ordered CuIn0.5Al0.5Te1.875S0.125 in P1
functional: HSEsol
formation energy: -0.46 eV/atom

Dy5Zn3 in I4/mcm
functional: DFT-r2SCAN
formation energy: -0.27 eV/atom

Fe4Zn5 in I4/mmm
functional: DFT-r2SCAN
formation energy: -0.01 eV/atom

Ga2VZn in P4/mmm, spin polarization neglected
functional: r²SCAN+rVV10
formation energy: -0.13 eV/atom

chalcopyrite AgGaTe2
functional: r²SCAN+rVV10
formation energy: -0.30 eV/atom
expt.: formation enthalpy = -140.2 kJ/mol

Li2P2Sr in I4/mmm
functional: DFT-r2SCAN
formation energy: -0.98 eV/atom

Ca16Ge15O48Ti in P-1
functional: r²SCANh
formation energy: -2.55 eV/atom

Hf2N3Y2 in C2/m
functional: DFT-r2SCAN
formation energy: -1.67 eV/atom

BZT (Ba3O9Ta2Zn)
functional: DFT-r2SCAN
formation energy: -3.11 eV/atom

Ti2Sn in I4/mcm
functional: DFT-PBEsol
formation energy: -0.18 eV/atom

AgAlSSe in Cc
functional: DFT-r2SCAN
formation energy: -0.83 eV/atom

As2SrZn2 in Pnma
functional: r²SCAN+rVV10
formation energy: -0.79 eV/atom

La3O12Sc4Y in Pm
functional: DFT-r2SCAN
formation energy: -3.83 eV/atom

O6PbSb2 in P-31m
functional: DFT-r2SCAN
formation energy: -1.55 eV/atom

In3Na3O8Pt in C2/m
functional: DFT-r2SCAN
formation energy: -1.60 eV/atom

O4ScY in Cm
functional: DFT-r2SCAN
formation energy: -3.15 eV/atom

As2Ga4O9 in Pbam
functional: DFT-r2SCAN
formation energy: -1.80 eV/atom

Fe5P4Ti3 in Pm
functional: DFT-r2SCAN
formation energy: -0.81 eV/atom

Bi4Cu3La3 in I-43d
functional: DFT-r2SCAN
formation energy: -0.77 eV/atom

Bi7O48Ru16V in P-31m
functional: DFT-r2SCAN
formation energy: -1.20 eV/atom

Ba16O40SeTe7 in P-1
functional: r²SCANh
formation energy: -2.21 eV/atom

AgBaBi in P63/mmc
functional: r²SCAN+rVV10
formation energy: -0.79 eV/atom

AlC2Nb4 in Cmcm
functional: DFT-r2SCAN
formation energy: -0.55 eV/atom

O7Ti2Tm2 in Fd-3m
functional: DFT-HSE06
formation energy: -3.52 eV/atom